DFT results

Q: What does r2SCAN+rVV10 give for CF₂ adsorbed on OH-terminated amorphous HfO₂ (6.7 OH nm⁻²) (coverage 0.84 per nm², reacted: CHF2 (with H from the surface, on Hf and O)) (remark: not checked against measurements; one small patch, and a learned potential made the glass; other products may be lower)?
A: The energy of reactive adsorption from the gas phase, negative for exothermic adsorption is -3.08 eV.

Task: estimate the r2SCAN+rVV10 result for the band of the C-C stretch of CH bonded to two C (mixed with the skeletal bend at CH bonded to two C; bend of CH bonded to two C; the 4th highest in wavenumber of 4 such; one mode per cell) at the reacting site after the step O-H* + SiPh(OMe)3 → O-SiPh(OMe)2* + MeOH on amorphous SiO2 with 4.1 OH per nm² (1.5 nm² cell) (remark: one small patch, and a learned potential made the glass; the product may have lower forms).
Answer: mean bond length ⟨r⟩ of the stretching bonds 1.392 angstrom, Cartesian spring constant between the bonded atoms along the internuclear axis 32.4 eV/Å² and share of the assigned vibration in the band 38 %

Task: estimate the DFT-r2SCAN result for a Ga atom (neighbours O at 1.85, 1.85, 1.87 and 1.87 Å; nearest metal Ga at 3.03 Å; 3.84 Å from the defect) at interstitial H (charge +1; as a hydroxyl; nearest metals Zn at 2.2 Å, Zn at 2.4 Å, In at 2.5 Å, Ga at 2.7 Å and Ga at 2.8 Å) in InGaZnO₄ in the amorphous phase (remark: not checked against measurements; a learned potential made the glass; without the cell's charged background, about 0.2 eV higher per unit of positive charge; with the core hole its sign may differ).
Answer: Ga 1s binding energy shift without final-state effects, relative to the Ga average in the defect-free film 0.33 eV and Ga 1s binding energy shift in the initial-state approximation, relative to the same atom without the defect 0.40 eV

Q: What does LAK on r2SCAN geometries give for an In atom (bonded to 6 O; 3.16 Å from the defect) at interstitial H (charge +1; as a hydroxyl; nearest metals In at 2.6 Å, Zn at 2.6 Å, In at 2.7 Å, In at 3.1 Å and In at 3.2 Å) in amorphous In-Zn-O with In:Zn = 2:1 (remark: such values missed their lab check, which had only other elements; a learned potential made the glass; includes a lasting rearrangement of the glass; the sign means little, as η is near 1)?
A: The ¹¹⁵In NMR quadrupolar coupling parameter C_Q is -285 MHz.

Q: What does PBEsol + Boltzmann transport with a constant mean free path give for skutterudite NiSb₃ (r2SCAN-optimized geometry) (remark: not checked against measurements)?
A: The transverse orbital magnetoresistance Δρ/ρ at Bλ = 100 T nm (averaged over three axes) is 4.2 %, the transverse orbital magnetoresistance Δρ/ρ at Bλ = 1000 T nm (averaged over three axes) is 52 %, the orbital contribution to the longitudinal magnetoresistance at Bλ = 100 T nm, averaged over x, y and z is 1.5 % and the orbital contribution to the longitudinal magnetoresistance at Bλ = 1000 T nm, averaged over x, y and z is 17 %.

Q: What does DFT-r2SCAN give for Cr on Ni's site at the antiphase boundary on (110) in NiAl (space group Pm-3m) (with a shift of 1/2[1-11], after sliding sideways from the ideal structure) (remark: not checked against measurements)?
A: The E_seg at the site nearest the fault plane, negative for binding is -0.136 eV.

Q: What does r2SCAN+rVV10 give for polar o-HfO₂ with 12.5% of the cations replaced by Lu and 3.12% of the O sites left vacant as compensation (stress-free, one Hf₂₈Lu₄O₆₂ SQS, homogeneous ferroelectric reversal along the tetragonal-mediated path) (remark: the tetragonal structure is distorted)?
A: The mean anion displacement between the two polarization states, relative to the cations is 0.469 angstrom and the mean effective charge of an anion over its switching displacement is -1.97 e.

Q: What does ωB97M-V//ωB97X-D3(BJ) give for the gas-phase dissociation MoCl4(NCMe)⁻ → MoCl4⁻ + MeCN (NCMe: acetonitrile) (remark: not checked against measurements)?
A: The 0 K dissociation energy is 0.47 eV.

Task: estimate the DFT-PBEsol result for a supported Pt_2 cluster on a single layer of WS₂ (lowest total energy among the structures sampled, no cluster-surface reaction) (remark: the same calculation in r2SCAN+rVV10 missed its lab check).
Answer: binding energy per atom relative to isolated adatoms (positive = bound) 0.16 eV, E_detach (one atom to an isolated adatom) 0.31 eV and formation energy per metal atom (reference: bulk metal) 2.93 eV

Q: What does scalar-relativistic PBE0 give for an isolated pair of neutral Cr and Tl atoms (lowest electronic state found, relative to the separate atoms) (remark: not checked against measurements)?
A: The interaction potential at an internuclear distance of 0.3 Å is 10726.8 eV, the interaction potential at an internuclear distance of 0.35 Å is 7131.2 eV, the interaction potential at an internuclear distance of 0.4 Å is 4859.3 eV, the interaction potential at an internuclear distance of 0.45 Å is 3428.5 eV, the interaction potential at an internuclear distance of 0.5 Å is 2489.3 eV and the interaction potential at an internuclear distance of 0.6 Å is 1366.7 eV.

Task: estimate the ωB97M-V/C-PCM//B3LYP-D4 result for the breaking of the Y-O bond in a cluster model of Y₂O₃, YF₂(H₂O)-OY(OH)₂(H₂O), by aqueous H₂O₂ along a pathway that preserves the latter's O-O bond (3 additional explicit waters, etchant concentration 1 mol L⁻¹, via initial coordination of the entering ligand to the metal, not the lowest route located) (remark: this method missed its lab check; the metal has fewer neighbors than in many solids, so may react far more easily than its film; the metal may hold too few waters; ωB97M-V's barriers on metals are below measured ones; forms with a further bridge, which can be much lower, were left out).
Answer: free energy of activation ΔG_act (25 °C, max. rise from reactants or any prior minimum) 55.8 kJ mol⁻¹

Q: What does HSE06 on r2SCAN geometries give for a Zn atom (bonded to 4 O at 1.88 to 2.08 Å) (the higher in coupling of 2 such) in amorphous In-Zn oxide (In:Zn = 1:5) (defect-free, quenched sample 1) (remark: such values missed their lab check; a learned potential made the glass)?
A: The C_Q(⁶⁷Zn) is -30.8 MHz.